Relaxed structures from a DFT study of an adlayer of N(CH3)3 on Al/Ru-terminated RuAl(110)

They can include metastable forms and reference structures, such as a clean host or a free molecule. Learned potentials proposed many of the starting structures, and made any amorphous part.

A slab (Al32C3H9NRu32), relaxed in rev-vdW-DF2 with the first 32 atoms held:
77
Lattice="10.3674 0 0 -3.4558 9.7744 0 0 0 25" pbc="T T F"
Ru 0.864 1.222 6
Al 3.456 1.222 6
Ru 6.048 1.222 6
Al 8.639 1.222 6
Al 0 3.665 6
Ru 2.592 3.665 6
Al 5.184 3.665 6
Ru 7.776 3.665 6
Ru -0.864 6.109 6
Al 1.728 6.109 6
Ru 4.32 6.109 6
Al 6.912 6.109 6
Al -1.728 8.553 6
Ru 0.864 8.553 6
Al 3.456 8.553 6
Ru 6.048 8.553 6
Al 0 0 8.116
Ru 2.592 0 8.116
Al 5.184 0 8.116
Ru 7.776 0 8.116
Ru -0.864 2.444 8.116
Al 1.728 2.444 8.116
Ru 4.32 2.444 8.116
Al 6.912 2.444 8.116
Al -1.728 4.887 8.116
Ru 0.864 4.887 8.116
Al 3.456 4.887 8.116
Ru 6.048 4.887 8.116
Ru -2.592 7.331 8.116
Al 0 7.331 8.116
Ru 2.592 7.331 8.116
Al 5.184 7.331 8.116
Ru 0.883 1.212 10.208
Al 3.469 1.241 10.211
Ru 6.058 1.214 10.21
Al 8.65 1.235 10.211
Al 5.17 3.646 10.213
Al -0.013 3.651 10.211
Ru 2.579 3.674 10.209
Ru 7.755 3.675 10.207
Ru -0.858 6.105 10.208
Al 1.738 6.126 10.209
Ru 4.336 6.095 10.208
Al 6.935 6.141 10.247
Al -1.751 8.52 10.246
Al 3.447 8.537 10.213
Ru 0.848 8.568 10.207
Ru 6.043 8.556 10.205
Ru 2.605 0.019 12.283
Ru 7.777 0.001 12.287
Al 1.722 2.449 12.337
Ru 4.316 2.439 12.329
Al 6.913 2.438 12.338
Ru 9.503 2.44 12.319
Al -1.727 4.884 12.302
Ru 0.869 4.888 12.281
Al 3.454 4.887 12.335
Ru 6.039 4.866 12.284
Al -0.004 7.337 12.303
Ru 2.59 7.327 12.319
Al 5.185 7.337 12.3
Al 1.736 9.77 12.338
Al 6.912 9.767 12.302
Ru 7.774 7.324 12.503
H 6.66 5.445 14.948
N 7.762 7.259 14.862
H -1.245 5.632 15.048
H 5.675 6.931 15.089
H -0.494 7.251 15.101
H 6.707 9.086 15.108
H -1.879 9.24 15.085
C 6.623 6.459 15.377
C -1.365 6.66 15.414
C -2.72 8.624 15.435
H 6.674 6.394 16.482
H -1.416 6.648 16.52
H -2.706 8.571 16.541

A slab (Al32C3H9NRu32), relaxed in rev-vdW-DF2 with the first 32 atoms held:
77
Lattice="10.3674 0 0 -3.4558 9.7744 0 0 0 25" pbc="T T F"
Ru 0.864 1.222 6
Al 3.456 1.222 6
Ru 6.048 1.222 6
Al 8.639 1.222 6
Al 0 3.665 6
Ru 2.592 3.665 6
Al 5.184 3.665 6
Ru 7.776 3.665 6
Ru -0.864 6.109 6
Al 1.728 6.109 6
Ru 4.32 6.109 6
Al 6.912 6.109 6
Al -1.728 8.553 6
Ru 0.864 8.553 6
Al 3.456 8.553 6
Ru 6.048 8.553 6
Al 0 0 8.116
Ru 2.592 0 8.116
Al 5.184 0 8.116
Ru 7.776 0 8.116
Ru -0.864 2.444 8.116
Al 1.728 2.444 8.116
Ru 4.32 2.444 8.116
Al 6.912 2.444 8.116
Al -1.728 4.887 8.116
Ru 0.864 4.887 8.116
Al 3.456 4.887 8.116
Ru 6.048 4.887 8.116
Ru -2.592 7.331 8.116
Al 0 7.331 8.116
Ru 2.592 7.331 8.116
Al 5.184 7.331 8.116
Ru 0.883 1.211 10.208
Al 3.469 1.242 10.213
Ru 6.059 1.215 10.21
Al 8.651 1.235 10.213
Al 5.169 3.647 10.21
Al -0.013 3.651 10.209
Ru 2.58 3.675 10.209
Ru 7.755 3.675 10.207
Ru -0.859 6.105 10.208
Al 1.737 6.127 10.211
Ru 4.335 6.095 10.208
Al 6.934 6.141 10.246
Al -1.751 8.52 10.247
Al 3.447 8.538 10.211
Ru 0.848 8.569 10.207
Ru 6.043 8.556 10.205
Ru 2.608 0.015 12.283
Al 5.189 0.001 12.338
Ru -0.862 2.447 12.319
Al 1.727 2.445 12.335
Ru 4.322 2.449 12.329
Al 6.918 2.438 12.339
Ru 0.865 4.883 12.281
Al 3.448 4.892 12.337
Ru 6.034 4.868 12.283
Al 8.632 4.889 12.303
Al 0.003 7.331 12.301
Ru 2.594 7.333 12.319
Al 5.19 7.333 12.302
Ru 4.319 9.773 12.287
Al 6.906 9.771 12.3
Ru -2.587 7.335 12.502
N -2.528 7.366 14.861
H -1.187 9.013 14.946
H -0.539 6.629 15.047
H -1.814 5.379 15.099
H 6.217 6.019 15.086
H 5.764 7.748 15.108
H -2.918 9.442 15.089
C -1.548 6.397 15.413
C 6.516 7.017 15.435
C -2.154 8.708 15.376
H -1.554 6.449 16.519
H 6.57 7.022 16.541
H -2.074 8.681 16.48

A slab (Al32C3H9NRu32), relaxed in rev-vdW-DF2 with the first 32 atoms held:
77
Lattice="10.3674 0 0 -3.4558 9.7744 0 0 0 25" pbc="T T F"
Ru 0.864 1.222 6
Al 3.456 1.222 6
Ru 6.048 1.222 6
Al 8.639 1.222 6
Al 0 3.665 6
Ru 2.592 3.665 6
Al 5.184 3.665 6
Ru 7.776 3.665 6
Ru -0.864 6.109 6
Al 1.728 6.109 6
Ru 4.32 6.109 6
Al 6.912 6.109 6
Al -1.728 8.553 6
Ru 0.864 8.553 6
Al 3.456 8.553 6
Ru 6.048 8.553 6
Al 0 0 8.116
Ru 2.592 0 8.116
Al 5.184 0 8.116
Ru 7.776 0 8.116
Ru -0.864 2.444 8.116
Al 1.728 2.444 8.116
Ru 4.32 2.444 8.116
Al 6.912 2.444 8.116
Al -1.728 4.887 8.116
Ru 0.864 4.887 8.116
Al 3.456 4.887 8.116
Ru 6.048 4.887 8.116
Ru -2.592 7.331 8.116
Al 0 7.331 8.116
Ru 2.592 7.331 8.116
Al 5.184 7.331 8.116
Ru 0.873 1.239 10.242
Al 3.454 1.22 10.216
Ru 6.045 1.226 10.208
Al 8.637 1.216 10.206
Al -0.005 3.667 10.197
Ru 2.58 3.651 10.244
Al 5.181 3.673 10.204
Ru 7.772 3.666 10.205
Ru -0.867 6.112 10.203
Al 1.732 6.114 10.205
Ru 4.32 6.114 10.204
Al 6.91 6.108 10.214
Ru 6.044 8.548 10.203
Al -1.734 8.555 10.207
Ru 0.859 8.553 10.209
Al 3.451 8.556 10.216
Ru -0.865 2.449 12.281
Ru 4.357 2.446 12.288
Al 6.929 2.444 12.338
Ru 0.863 4.879 12.277
Al 3.457 4.899 12.31
Ru 6.046 4.89 12.305
Al 8.636 4.89 12.324
Al 0.005 7.306 12.338
Ru 2.594 7.329 12.311
Al 5.181 7.332 12.337
Ru 7.77 7.328 12.303
Ru -0.84 9.734 12.3
Al 1.739 9.772 12.335
Ru 4.323 9.771 12.312
Al 6.904 9.769 12.3
Al 1.743 2.422 12.552
H 2.676 0.362 14.624
N 1.821 2.291 14.845
H 3.921 2.549 14.758
H 0.916 0.383 15.014
H -0.274 2.438 15.044
H 2.985 4.039 15.098
C 1.879 0.867 15.218
H 0.608 3.988 15.16
C 3.048 2.963 15.305
C 0.632 2.925 15.442
H 2.126 0.748 16.291
H 3.201 2.804 16.39
H 0.643 2.833 16.546

A slab (Al32C6H18N2Ru32), relaxed in rev-vdW-DF2 with the first 32 atoms held:
90
Lattice="10.3674 0 0 -3.4558 9.7744 0 0 0 25" pbc="T T F"
Ru 0.864 1.222 6
Al 3.456 1.222 6
Ru 6.048 1.222 6
Al 8.639 1.222 6
Al 0 3.665 6
Ru 2.592 3.665 6
Al 5.184 3.665 6
Ru 7.776 3.665 6
Ru -0.864 6.109 6
Al 1.728 6.109 6
Ru 4.32 6.109 6
Al 6.912 6.109 6
Al -1.728 8.553 6
Ru 0.864 8.553 6
Al 3.456 8.553 6
Ru 6.048 8.553 6
Al 0 0 8.116
Ru 2.592 0 8.116
Al 5.184 0 8.116
Ru 7.776 0 8.116
Ru -0.864 2.444 8.116
Al 1.728 2.444 8.116
Ru 4.32 2.444 8.116
Al 6.912 2.444 8.116
Al -1.728 4.887 8.116
Ru 0.864 4.887 8.116
Al 3.456 4.887 8.116
Ru 6.048 4.887 8.116
Ru -2.592 7.331 8.116
Al 0 7.331 8.116
Ru 2.592 7.331 8.116
Al 5.184 7.331 8.116
Ru 0.896 1.2 10.206
Ru 6.06 1.213 10.206
Al 8.656 1.246 10.207
Al 3.489 1.269 10.242
Al -0.018 3.641 10.213
Al 5.15 3.618 10.246
Ru 2.578 3.674 10.206
Ru 7.744 3.688 10.207
Ru -0.852 6.1 10.205
Al 1.745 6.134 10.207
Ru 4.351 6.087 10.206
Al 6.945 6.156 10.242
Al -1.762 8.505 10.246
Al 3.438 8.528 10.213
Ru 0.832 8.576 10.207
Ru 6.034 8.561 10.206
Ru 2.592 0.004 12.262
Ru 7.78 0.009 12.275
Al 6.901 2.443 12.304
Ru 9.495 2.435 12.327
Al 1.715 2.458 12.305
Al -1.712 4.883 12.306
Ru 0.868 4.896 12.275
Al 3.458 4.88 12.303
Ru 6.048 4.891 12.262
Al -0.01 7.331 12.303
Ru 2.584 7.322 12.327
Al 5.171 7.345 12.306
Al -3.454 9.767 12.303
Al 1.744 9.769 12.306
Ru 4.306 2.427 12.525
Ru 7.762 7.314 12.525
N 4.241 2.353 14.904
N 7.7 7.242 14.904
H 3.987 0.256 15.034
H 2.469 1.198 14.992
H 7.431 5.147 15.032
H 5.919 6.1 14.996
H 6.112 1.374 15.116
H 2.552 3.626 15.094
H -0.803 6.25 15.115
H -0.718 8.03 15.149
H 6.02 8.526 15.095
H 6.184 3.155 15.151
H 4.129 4.454 15.151
H -2.765 9.343 15.151
C 3.494 1.171 15.389
C 6.945 6.064 15.389
C 5.606 2.28 15.475
C 3.583 3.555 15.466
C -1.302 7.16 15.474
C 7.05 8.449 15.467
H 3.461 1.166 16.498
H 6.916 6.057 16.499
H 5.554 2.26 16.582
H 3.573 3.499 16.573
H -1.354 7.141 16.582
H 7.041 8.393 16.575

A slab (Al32C6H18N2Ru32), relaxed in rev-vdW-DF2 with the first 32 atoms held:
90
Lattice="10.3674 0 0 -3.4558 9.7744 0 0 0 25" pbc="T T F"
Ru 0.864 1.222 6
Al 3.456 1.222 6
Ru 6.048 1.222 6
Al 8.639 1.222 6
Al 0 3.665 6
Ru 2.592 3.665 6
Al 5.184 3.665 6
Ru 7.776 3.665 6
Ru -0.864 6.109 6
Al 1.728 6.109 6
Ru 4.32 6.109 6
Al 6.912 6.109 6
Al -1.728 8.553 6
Ru 0.864 8.553 6
Al 3.456 8.553 6
Ru 6.048 8.553 6
Al 0 0 8.116
Ru 2.592 0 8.116
Al 5.184 0 8.116
Ru 7.776 0 8.116
Ru -0.864 2.444 8.116
Al 1.728 2.444 8.116
Ru 4.32 2.444 8.116
Al 6.912 2.444 8.116
Al -1.728 4.887 8.116
Ru 0.864 4.887 8.116
Al 3.456 4.887 8.116
Ru 6.048 4.887 8.116
Ru -2.592 7.331 8.116
Al 0 7.331 8.116
Ru 2.592 7.331 8.116
Al 5.184 7.331 8.116
Ru 0.876 1.212 10.207
Al 3.473 1.246 10.207
Ru 6.079 1.2 10.207
Al 8.673 1.269 10.242
Al -0.034 3.618 10.245
Al 5.166 3.641 10.213
Ru 2.56 3.688 10.206
Ru 7.762 3.674 10.205
Ru -0.832 6.087 10.207
Ru 4.332 6.1 10.207
Al 6.928 6.134 10.207
Al 1.761 6.157 10.242
Al -1.746 8.528 10.213
Al 3.422 8.505 10.245
Ru 0.851 8.562 10.205
Ru 6.016 8.575 10.206
Ru 2.598 0.006 12.275
Ru 7.779 0.001 12.262
Al 1.72 2.443 12.305
Ru 4.314 2.435 12.328
Al 6.902 2.458 12.304
Ru 0.867 4.888 12.262
Al 3.47 4.881 12.306
Ru 6.053 4.893 12.275
Al 8.641 4.88 12.303
Al -0.009 7.345 12.305
Al 5.176 7.331 12.305
Ru 7.77 7.322 12.328
Al -3.441 9.768 12.306
Al 1.729 9.767 12.303
Ru 9.492 2.429 12.524
Ru 2.581 7.316 12.525
N 9.444 2.349 14.903
N 2.534 7.237 14.904
H 8.751 0.349 14.964
H 1.849 5.234 14.966
H 0.737 1.036 15.089
H 7.473 1.596 15.067
H 1.14 2.771 15.149
H 8.025 3.912 15.123
H -0.637 4.431 15.144
H 4.198 5.929 15.089
H 0.566 6.476 15.066
H 4.596 7.665 15.149
H 1.11 8.794 15.123
H 2.814 9.319 15.144
C 8.488 1.329 15.39
C 1.582 6.213 15.39
C 0.408 2.016 15.463
C 9.032 3.652 15.476
C 3.867 6.907 15.463
C 2.118 8.538 15.476
H 8.517 1.273 16.498
H 1.61 6.159 16.499
H 0.357 1.991 16.57
H 9.033 3.599 16.584
H 3.816 6.882 16.57
H 2.119 8.485 16.584

A slab (Al32C6H18N2Ru32), relaxed in rev-vdW-DF2 with the first 32 atoms held:
90
Lattice="10.3674 0 0 -3.4558 9.7744 0 0 0 25" pbc="T T F"
Ru 0.864 1.222 6
Al 3.456 1.222 6
Ru 6.048 1.222 6
Al 8.639 1.222 6
Al 0 3.665 6
Ru 2.592 3.665 6
Al 5.184 3.665 6
Ru 7.776 3.665 6
Ru -0.864 6.109 6
Al 1.728 6.109 6
Ru 4.32 6.109 6
Al 6.912 6.109 6
Al -1.728 8.553 6
Ru 0.864 8.553 6
Al 3.456 8.553 6
Ru 6.048 8.553 6
Al 0 0 8.116
Ru 2.592 0 8.116
Al 5.184 0 8.116
Ru 7.776 0 8.116
Ru -0.864 2.444 8.116
Al 1.728 2.444 8.116
Ru 4.32 2.444 8.116
Al 6.912 2.444 8.116
Al -1.728 4.887 8.116
Ru 0.864 4.887 8.116
Al 3.456 4.887 8.116
Ru 6.048 4.887 8.116
Ru -2.592 7.331 8.116
Al 0 7.331 8.116
Ru 2.592 7.331 8.116
Al 5.184 7.331 8.116
Ru 0.894 1.201 10.207
Ru 6.059 1.213 10.206
Al 8.655 1.247 10.207
Al 3.488 1.269 10.241
Al -0.019 3.641 10.213
Al 5.149 3.618 10.245
Ru 2.578 3.675 10.205
Ru 7.743 3.689 10.207
Ru -0.852 6.1 10.206
Al 1.744 6.134 10.207
Ru 4.351 6.087 10.207
Al 6.944 6.157 10.242
Al -1.762 8.506 10.245
Al 3.438 8.528 10.213
Ru 0.832 8.575 10.206
Ru 6.034 8.562 10.205
Ru 2.595 0.001 12.261
Ru 7.781 0.006 12.274
Al 6.903 2.443 12.305
Ru 9.496 2.435 12.328
Al 1.716 2.459 12.303
Al -1.713 4.882 12.307
Ru 0.869 4.895 12.274
Al 3.457 4.879 12.304
Ru 6.05 4.888 12.262
Al -0.008 7.331 12.303
Ru 2.585 7.322 12.328
Al 5.174 7.344 12.306
Al 1.742 9.768 12.305
Al 6.913 9.767 12.303
Ru 4.306 2.428 12.524
Ru 7.763 7.315 12.525
N 4.255 2.34 14.901
N 7.722 7.238 14.905
H 3.55 0.344 14.952
H 7.164 5.196 14.991
H 5.908 1.017 15.084
H 2.279 1.596 15.064
H 6.32 2.749 15.15
H 2.844 3.908 15.126
H 4.552 4.418 15.148
H -0.909 6.03 15.095
H 5.806 6.357 15.061
H -0.611 7.785 15.142
H 6.21 8.712 15.116
H -2.488 9.335 15.144
C 3.293 1.323 15.384
C 6.833 6.163 15.398
C 5.584 1.996 15.46
C 3.85 3.643 15.478
C -1.295 6.989 15.464
C 7.23 8.515 15.473
H 3.324 1.26 16.491
H 6.854 6.125 16.507
H 5.532 1.967 16.568
H 3.85 3.586 16.585
H -1.342 6.968 16.572
H 7.229 8.463 16.581

A slab (Al32C6H18N2Ru32), relaxed in rev-vdW-DF2 with the first 32 atoms held:
90
Lattice="10.3674 0 0 -3.4558 9.7744 0 0 0 25" pbc="T T F"
Ru 0.864 1.222 6
Al 3.456 1.222 6
Ru 6.048 1.222 6
Al 8.639 1.222 6
Al 0 3.665 6
Ru 2.592 3.665 6
Al 5.184 3.665 6
Ru 7.776 3.665 6
Ru -0.864 6.109 6
Al 1.728 6.109 6
Ru 4.32 6.109 6
Al 6.912 6.109 6
Al -1.728 8.553 6
Ru 0.864 8.553 6
Al 3.456 8.553 6
Ru 6.048 8.553 6
Al 0 0 8.116
Ru 2.592 0 8.116
Al 5.184 0 8.116
Ru 7.776 0 8.116
Ru -0.864 2.444 8.116
Al 1.728 2.444 8.116
Ru 4.32 2.444 8.116
Al 6.912 2.444 8.116
Al -1.728 4.887 8.116
Ru 0.864 4.887 8.116
Al 3.456 4.887 8.116
Ru 6.048 4.887 8.116
Ru -2.592 7.331 8.116
Al 0 7.331 8.116
Ru 2.592 7.331 8.116
Al 5.184 7.331 8.116
Ru 0.851 1.231 10.205
Al 3.422 1.174 10.246
Ru 6.016 1.245 10.206
Al 8.621 1.197 10.213
Ru 2.624 3.644 10.207
Al 0.017 3.69 10.207
Al 5.217 3.713 10.242
Ru 7.788 3.656 10.206
Ru -0.896 6.132 10.206
Al 1.71 6.084 10.213
Ru 4.306 6.118 10.205
Al 6.878 6.062 10.246
Ru 0.876 8.543 10.206
Ru 6.079 8.531 10.207
Al -1.695 8.6 10.242
Al 3.472 8.577 10.207
Al 5.176 -0.001 12.305
Al 10.357 0.014 12.305
Al 1.731 2.435 12.303
Ru 4.324 2.444 12.262
Al 6.928 2.436 12.306
Ru -0.857 2.45 12.275
Ru 0.857 4.877 12.328
Al 3.445 4.901 12.304
Al 8.631 4.887 12.305
Ru -2.588 7.332 12.262
Al 0.016 7.324 12.306
Ru 2.598 7.338 12.275
Al 5.186 7.322 12.303
Ru 4.314 9.765 12.328
Ru 6.035 4.87 12.525
Ru -0.876 9.757 12.525
N 5.98 4.786 14.903
N -0.927 9.677 14.904
H 5.318 2.775 14.96
H -1.538 7.65 14.973
H 1.051 1.41 15.118
H 2.735 1.994 15.149
H 7.659 3.497 15.091
H 4.021 4.002 15.06
H 4.539 6.328 15.12
H 0.78 8.428 15.094
H -2.866 8.845 15.057
H 4.573 0.403 15.15
H 8.037 5.238 15.152
H 6.237 6.871 15.151
C 5.039 3.75 15.386
C -1.844 8.621 15.389
C 2.065 1.189 15.476
C 7.315 4.471 15.465
C 5.548 6.082 15.477
C 0.415 9.395 15.466
H 5.066 3.693 16.494
H -1.821 8.572 16.498
H 2.062 1.134 16.584
H 7.263 4.445 16.572
H 5.545 6.025 16.585
H 0.364 9.37 16.573

A slab (Al32C9H27N3Ru32), relaxed in rev-vdW-DF2 with the first 32 atoms held:
103
Lattice="10.3674 0 0 -3.4558 9.7744 0 0 0 25" pbc="T T F"
Ru 0.864 1.222 6
Al 3.456 1.222 6
Ru 6.048 1.222 6
Al 8.639 1.222 6
Al 0 3.665 6
Ru 2.592 3.665 6
Al 5.184 3.665 6
Ru 7.776 3.665 6
Ru -0.864 6.109 6
Al 1.728 6.109 6
Ru 4.32 6.109 6
Al 6.912 6.109 6
Al -1.728 8.553 6
Ru 0.864 8.553 6
Al 3.456 8.553 6
Ru 6.048 8.553 6
Al 0 0 8.116
Ru 2.592 0 8.116
Al 5.184 0 8.116
Ru 7.776 0 8.116
Ru -0.864 2.444 8.116
Al 1.728 2.444 8.116
Ru 4.32 2.444 8.116
Al 6.912 2.444 8.116
Al -1.728 4.887 8.116
Ru 0.864 4.887 8.116
Al 3.456 4.887 8.116
Ru 6.048 4.887 8.116
Ru -2.592 7.331 8.116
Al 0 7.331 8.116
Ru 2.592 7.331 8.116
Al 5.184 7.331 8.116
Ru 0.885 1.203 10.2
Ru 6.061 1.206 10.206
Al 3.486 1.275 10.24
Al 8.663 1.256 10.244
Al -0.035 3.617 10.244
Al 5.149 3.62 10.246
Ru 2.567 3.683 10.204
Ru 7.75 3.68 10.2
Ru -0.839 6.092 10.204
Al 1.75 6.141 10.201
Ru 4.353 6.091 10.2
Al 6.95 6.156 10.24
Al -1.76 8.506 10.246
Al 3.438 8.529 10.225
Ru 0.834 8.579 10.2
Ru 6.028 8.561 10.206
Ru 2.602 0.016 12.263
Al 1.679 2.455 12.273
Al 6.863 2.464 12.266
Al -1.703 4.846 12.274
Ru 0.879 4.91 12.266
Al 3.477 4.883 12.286
Ru 6.058 4.903 12.263
Ru 2.57 7.302 12.33
Al 5.173 7.342 12.309
Al -0.013 7.351 12.287
Al -3.422 9.737 12.267
Al 1.741 9.769 12.309
Ru 4.317 9.771 12.29
Ru 4.292 2.435 12.511
Ru 9.459 2.382 12.497
Ru 7.775 7.303 12.51
H 7.297 0.887 14.575
H 5.297 9.633 14.573
H 2.542 0.949 14.694
H 6.945 5.171 14.7
H 2.088 3.573 14.754
H -0.793 5.621 14.764
N 9.12 1.925 14.895
N 3.931 2.518 14.924
N -2.406 7.005 14.922
H 0.593 0.936 15.034
H 7.567 3.323 15.01
C 8.276 0.728 15.057
H 3.495 4.572 15.138
H -0.326 7.284 15.142
H 4.161 0.441 15.213
H 5.926 6.531 15.211
C 3.39 1.212 15.345
C 3.018 3.602 15.337
C 6.91 6.061 15.346
C -1.08 6.509 15.343
H -1.857 8.979 15.347
H 5.883 1.93 15.429
H 5.605 3.696 15.361
H 6.753 8.651 15.413
C 0.03 1.694 15.579
H 0.601 2.625 15.585
C 8.465 3.053 15.566
H -1.219 3.905 15.572
C 5.181 2.734 15.663
C -2.623 8.26 15.652
H 8.112 0.495 16.133
H 3.069 1.24 16.409
H 2.793 3.521 16.422
H 7.042 5.774 16.412
H -1.085 6.276 16.428
H -0.136 1.363 16.628
H 8.2 2.792 16.614
H -2.555 8.093 16.749
H 4.993 2.742 16.758

A slab (Al32C9H27N3Ru32), relaxed in rev-vdW-DF2 with the first 32 atoms held:
103
Lattice="10.3674 0 0 -3.4558 9.7744 0 0 0 25" pbc="T T F"
Ru 0.864 1.222 6
Al 3.456 1.222 6
Ru 6.048 1.222 6
Al 8.639 1.222 6
Al 0 3.665 6
Ru 2.592 3.665 6
Al 5.184 3.665 6
Ru 7.776 3.665 6
Ru -0.864 6.109 6
Al 1.728 6.109 6
Ru 4.32 6.109 6
Al 6.912 6.109 6
Al -1.728 8.553 6
Ru 0.864 8.553 6
Al 3.456 8.553 6
Ru 6.048 8.553 6
Al 0 0 8.116
Ru 2.592 0 8.116
Al 5.184 0 8.116
Ru 7.776 0 8.116
Ru -0.864 2.444 8.116
Al 1.728 2.444 8.116
Ru 4.32 2.444 8.116
Al 6.912 2.444 8.116
Al -1.728 4.887 8.116
Ru 0.864 4.887 8.116
Al 3.456 4.887 8.116
Ru 6.048 4.887 8.116
Ru -2.592 7.331 8.116
Al 0 7.331 8.116
Ru 2.592 7.331 8.116
Al 5.184 7.331 8.116
Ru 0.863 1.222 10.222
Al 3.438 1.197 10.248
Ru 6.046 1.224 10.188
Al 8.655 1.243 10.249
Ru 2.592 3.658 10.208
Al 5.183 3.671 10.215
Ru 7.773 3.669 10.205
Ru -0.867 6.11 10.191
Al 1.726 6.1 10.204
Ru 4.317 6.111 10.201
Al 6.906 6.109 10.21
Ru 0.869 8.547 10.201
Al 3.462 8.556 10.207
Ru 6.053 8.556 10.209
Al -0.014 3.643 10.253
Al -1.712 8.578 10.252
Al 0.021 0.007 12.31
Al 5.198 0.006 12.269
Al 1.71 2.435 12.308
Al 6.9 2.438 12.274
Ru 4.327 2.455 12.295
Al -1.708 4.89 12.283
Ru 0.883 4.908 12.304
Al 3.463 4.879 12.314
Ru 6.051 4.896 12.314
Al -0.018 7.325 12.281
Ru 2.588 7.32 12.286
Al 5.182 7.333 12.316
Ru 7.761 7.309 12.297
Ru 4.315 9.758 12.298
Ru 9.475 2.445 12.481
Ru -0.831 9.769 12.485
N 9.114 2.608 14.889
H 7.169 3.465 14.869
H 1.562 8.849 14.883
N -0.432 9.576 14.893
H 7.65 1.082 14.976
H 4.41 1.394 14.986
H 8.507 4.632 15.022
H 0.306 7.588 14.998
H 9.323 0.508 15.128
H 2.714 1.887 15.14
H 0.398 3.902 15.133
H 2.701 6.371 15.05
H -1.996 8.183 15.127
H 3.793 7.776 15.158
H 0.965 0.111 15.256
H 0.775 2.168 15.251
C 8.154 3.638 15.331
C 0.588 8.599 15.327
C 3.439 1.118 15.425
C 8.634 1.31 15.416
C 0.043 2.934 15.518
C -1.707 9.169 15.519
H 3.519 4.187 15.587
N 4.682 5.925 15.586
C 3.536 6.812 15.626
H 6.079 7.476 15.696
H 5.221 3.947 16.051
C 4.36 4.624 16.146
H 6.713 5.867 16.119
C 5.843 6.532 16.211
H 8.055 3.612 16.436
H 0.675 8.611 16.433
H 3.53 1.079 16.532
H 8.545 1.35 16.522
H -0.06 2.98 16.623
H -1.602 9.121 16.624
H 3.185 7.004 16.669
H 4.076 4.686 17.224
H 5.678 6.75 17.294

A slab (Al32C9H27N3Ru32), relaxed in rev-vdW-DF2 with the first 32 atoms held:
103
Lattice="10.3674 0 0 -3.4558 9.7744 0 0 0 25" pbc="T T F"
Ru 0.864 1.222 6
Al 3.456 1.222 6
Ru 6.048 1.222 6
Al 8.639 1.222 6
Al 0 3.665 6
Ru 2.592 3.665 6
Al 5.184 3.665 6
Ru 7.776 3.665 6
Ru -0.864 6.109 6
Al 1.728 6.109 6
Ru 4.32 6.109 6
Al 6.912 6.109 6
Al -1.728 8.553 6
Ru 0.864 8.553 6
Al 3.456 8.553 6
Ru 6.048 8.553 6
Al 0 0 8.116
Ru 2.592 0 8.116
Al 5.184 0 8.116
Ru 7.776 0 8.116
Ru -0.864 2.444 8.116
Al 1.728 2.444 8.116
Ru 4.32 2.444 8.116
Al 6.912 2.444 8.116
Al -1.728 4.887 8.116
Ru 0.864 4.887 8.116
Al 3.456 4.887 8.116
Ru 6.048 4.887 8.116
Ru -2.592 7.331 8.116
Al 0 7.331 8.116
Ru 2.592 7.331 8.116
Al 5.184 7.331 8.116
Ru 0.892 1.204 10.201
Ru 6.073 1.206 10.205
Al 3.491 1.274 10.248
Al 8.674 1.266 10.24
Al -0.036 3.606 10.243
Al 5.154 3.627 10.243
Ru 2.559 3.685 10.205
Ru 7.759 3.679 10.207
Ru -0.836 6.078 10.205
Ru 4.339 6.104 10.199
Al 6.93 6.134 10.213
Al 1.758 6.161 10.236
Al -1.751 8.517 10.208
Al 3.413 8.506 10.247
Ru 0.839 8.573 10.204
Ru 6.009 8.568 10.197
Al 3.451 4.911 12.243
Al 5.178 0.025 12.293
Al 1.74 2.436 12.299
Al 6.92 2.447 12.271
Ru 0.85 4.876 12.252
Ru 6.056 4.911 12.274
Al 8.642 4.855 12.329
Al -0.017 7.335 12.282
Al 5.166 7.331 12.318
Ru 7.775 7.32 12.334
Al -3.444 9.744 12.262
Ru -0.865 9.763 12.269
Ru 4.321 9.762 12.259
Ru 9.505 2.386 12.512
Ru 4.348 2.48 12.501
Ru 2.559 7.317 12.512
H 5.443 4.846 14.589
H 8.246 0.275 14.73
H 2.958 4.547 14.708
N 9.548 1.92 14.913
H 1.317 5.468 14.861
N 2.256 7.379 14.901
H 0.884 8.975 14.903
H 0.176 0.051 14.989
H 1.255 1.448 15.001
H 7.446 1.834 15.049
N 4.39 3.04 14.977
H 2.602 9.431 15.03
H 6.457 3.476 15.085
H 0.226 6.833 15.104
H 2.304 2.993 15.227
H 3.95 6.139 15.229
C 8.313 1.219 15.302
H 0.164 3.733 15.343
H 8.762 3.844 15.309
C 5.497 3.969 15.264
H 4.27 7.875 15.273
C 0.298 1.072 15.379
C 3.137 3.689 15.363
C 1.216 6.435 15.368
C 1.847 8.71 15.359
H 3.73 1.149 15.608
H 5.5 1.389 15.641
C -0.761 3.215 15.62
C 3.551 7.096 15.558
C 4.535 1.859 15.834
H 5.456 4.317 16.32
H 8.31 0.997 16.392
H 3.171 4.023 16.423
H 0.312 1.035 16.488
H 1.273 6.307 16.47
H 1.757 8.736 16.467
H -0.791 3.062 16.72
H 3.428 7.09 16.662
H 4.485 2.145 16.907
